PdNiB (P4/nbm), 2 + 2 superlattice
functional: rev-vdW-DF2
remark: doubtful: it includes the strain energy of another functional's geometry
E_f: -0.15 eV/atom